DFT results

Compound, Space group, Case, Method, Result
SrHfP2, R-3m, -, r2SCAN, lattice constant a 3.908 Å; lattice constant c 20.62 Å; density 5.992 g/cm³; mean distance to the nearest neighbour 2.759 Å
BaSrAgBi, "F-43m, no. 216", ε_biax = +1.5% in the (111) plane, HSE06, lattice constant a 8.317 Å; density 6.257 g/cm³; mean distance to the nearest neighbour 3.532 Å; shortest distance from Ag to its first shell of neighbours 3.516 Å; longest distance from Ag to its first shell of neighbours 3.630 Å; strain normal to the (111) plane -0.992 %
KVCl6, F-43m, -, r2SCAN, lattice constant a 9.694 Å; density 2.208 g/cm³; mean distance to the nearest neighbour 2.410 Å; mean distance from Cl to its nearest neighbour 2.264 Å
SnFBr, "C2/m, no. 12", at 6 gigapascals, rVV10, lattice constant a 5.721 Å; lattice constant b 5.721 Å; lattice constant c 7.325 Å; density 6.028 g/cm³; change in volume -11.80 %
NiAu2CuSn2, Immm, -, r2SCAN, lattice constant a 3.951 Å; lattice constant b 4.202 Å; lattice constant c 12.73 Å; density 11.84 g/cm³; mean distance to the nearest neighbour 2.673 Å; shortest distance from Au to its first shell of neighbours 2.621 Å
InAlTe2, "C2/m, no. 12", -, PBEsol, lattice constant a 7.141 Å; lattice constant b 4.133 Å; lattice constant c 7.790 Å; density 6.031 g/cm³; mean distance to the nearest neighbour 2.931 Å; mean distance from Al to its 6 nearest neighbours 2.837 Å
Ge2Si, I41/amd, +2% biaxial strain in the (110) plane, r2SCAN, lattice constant a 3.966 Å; lattice constant c 17.05 Å; density 4.296 g/cm³; mean distance to the nearest neighbour 2.425 Å; shortest distance from Si to its first shell of neighbours 2.425 Å; longest distance from Si to its first shell of neighbours 2.425 Å
Na3BrI2, "I4/mmm, no. 139", -, r2SCAN, lattice constant a 4.471 Å; lattice constant c 18.87 Å; density 3.547 g/cm³; mean distance to the nearest neighbour 3.059 Å; mean distance from Na to its 6 nearest neighbours 3.157 Å